sphalerite (ZnS), migration of the Cu(Zn)–Va(Zn) pair, path: the lowest for long-range travel, charge -3
functional: r²SCAN
remark: the pair may not be bound; not checked against measurements
lowest principal component of the activation elastic dipole tensor, transition state minus the orientation average of the ground state (positive if the crystal expands): -3.6 eV
middle principal value of the elastic dipole difference between the transition state and the orientational average of the ground state, positive for expansion: -0.8 eV
max. principal value of the migration dipole tensor, transition state minus orientational average of the ground state (> 0 for expansion): 2.8 eV